Calculated properties

crystal, space group, theory, result
H6NaRh2, Fm-3m, r2SCAN, theoretical density 4.92 g/cc; crystal binding energy relative to isolated atoms 2.99 eV atom⁻¹; D(E_F) 0.259 per eV per atom
Tl2AgAuCl4, P42/mcm, r2SCAN+rVV10, theoretical density 6.92 g/cc; crystal binding energy relative to isolated atoms 2.97 eV atom⁻¹
Ag4CuSe3Tl, P2, r2SCAN, theoretical density 8.07 g/cc; signed distance to the hull of all other phases (positive above) 31 meV per atom; crystal binding energy relative to isolated atoms 2.96 eV atom⁻¹
BeP2Sr2, P2_1/c, r2SCAN+rVV10, theoretical density 3.59 g/cc; crystal binding energy relative to isolated atoms 4.04 eV atom⁻¹